Calculated properties

Within r2SCAN+rVV10, the rubidium lithium thorium chloride RbLiThCl₆ (P3̄1c) is found to have a heat of formation of -2.40 eV atom⁻¹.
Within r²SCAN, intermetallic YbMo₂Al₄ (I4/mmm) is found to have a heat of formation of -0.37 eV atom⁻¹.
Within r²SCAN, Gd2RuSi2 (C2/m) is found to have a heat of formation of -0.86 eV atom⁻¹.
Within r²SCAN, KGaSiO₄ (P31c) is found to have a heat of formation of -2.56 eV atom⁻¹.
HoCuS2 (Pnma) was studied in r²SCAN, where its heat of formation equals -1.61 eV atom⁻¹.
Within r²SCAN, SrCu₂SiP (I4mm) is found to have a heat of formation of -0.55 eV atom⁻¹.
the francium silver chloride Fr₅AgCl₄ (I4/mmm) was studied in r2SCAN+rVV10, where its heat of formation equals -1.71 eV atom⁻¹.
intermetallic LaCuGa₆ (P4/mmm) was studied in r²SCAN, where its heat of formation equals -0.43 eV atom⁻¹.
P2Te2S9 (Cc) was studied in r2SCAN+rVV10, where its heat of formation equals -0.06 eV atom⁻¹.
Li4Ca5Pt4 (I4/m) was studied in r²SCAN, where its heat of formation equals -0.69 eV atom⁻¹.
Within r2SCAN+rVV10, C15H17NO2S (P-1) is found to have a heat of formation of -0.15 eV atom⁻¹.
the niobium molybdenum sulfide Nb₄MoS₁₀ (R3m) was studied in r2SCAN+rVV10, where its heat of formation equals -1.16 eV atom⁻¹.